Computed values

C34H44 (P-1), at 1 GPa by LDA → calculated minimum direct band gap 1.469 eV
C7H4BrNS (P2_1, no. 4), at 1.5 GPa by optB88-vdW → calculated minimum direct band gap 2.436 eV